First-principles data

HSE06 run on Sn3In5AuCu3 in Cm finished: mean atomic volume = 22.3 Å^3/atom
r²SCAN run on ordered PbSe0.5Te0.5(110) in P2/m, 11.5 Å film finished: EA = 3.99 eV
BEEF-vdW run on Mg2GeSiN4 in Pmn21, Bi substituting for Si, 1 in 4 finished: theoretical largest energy gap near the Fermi level = 1.163 eV, theoretical E_gap (HOMO-LUMO) = 0.136 eV
PBEsol run on Hf3Rh4Ni in P4/mmm finished: mean atomic volume = 15.6 Å^3/atom
PET-MAD-S 1.6 (machine-learned potential) run on WTaN in P3m1, neutral vacancy on the Ta sublattice (V_{Ta}), 27-atom cell, from the pure elements finished: formation energy E_f = 1.35 eV
PBEsol run on SnO2, Sb substituting for Sn in a sheet, 1 in 12 (remark: doubtful) finished: net μ_spin per cell = 0.500 μ_B, max. atomic spin moment m_s = 0.069 μ_B
r²SCAN run on RaMnTeO6 in P312, neutral Ar interstitial, 27-atom cell, from the pure elements finished: formation energy E_f = 2.18 eV
N12 run on RhGeTe in Pbca finished: theoretical electronic band gap = 0.19 eV
r2SCAN+SOC run on Ca3PdCu in P21/m, (010) surface, 4.2 Å film finished: vacuum work function = 2.69 eV
HSE06 run on Ni4Pt2Co, (100)-oriented film, about 8 Å thick (on the ordered crystal's own axes), with Fe for the outermost Pt finished: theoretical electronic band gap = 0.00 eV
r²SCAN run on HfY4N5 in I4/m, B on the N site (B_{N}) (next to 2 Hf and 4 Y), 1 in 15 finished: energy of substitution = 3.99 eV
GAM run on AlCa2O4 in I4/mmm, Si on the Al site (Si_{Al}), 1 in 5 finished: density of states N(E) averaged over approximately E_F ± 0.4 eV = 0.672 states/eV per atom